DFT results

| compound | space group | system | functional | average volume per atom [Å^3/atom] |
|---|---|---|---|---|
| TiLi2N2 | P-3m1 | - | PET-OMat-S+D3(BJ) (machine-learned potential) | 9 |
| RhNiF6 | R-3 | -2.4% biaxial strain parallel to (0001) | PET-OMat-S (machine-learned potential) | 12 |
| RbCsSbF5 | Amm2 | -0.8% biaxial strain parallel to (100) | PET-MAD-S 1.6+D3(BJ) (machine-learned potential) | 19 |
| In3AgLa2 | Cm | - | HSE06 | 27 |
| SrLaKSSe2 | Cmcm | - | PBEsol | 59 |
| AgPtMn | I4mm | - | MACE-MPA-0 (machine-learned potential) | 16 |
| LiNaKAsS4 | I-4 | - | PBEsol | 23 |
| ordered In0.25Al0.75P0.5Sb0.25As0.25 | Amm2 | - | HISS+SOC | 24 |
| TaP2 | P-1 | - | r2SCAN | 16 |
| PbZnCs2Cl6 | Fm-3m | - | PET-MAD-S 1.6 (machine-learned potential) | 30 |
| ordered Sn0.25Si0.25Ge0.5 | P3m1 | at 3 GPa | PBEsol | 24 |
| SnZnCuNaSe4 | I-4 | - | HISS | 26 |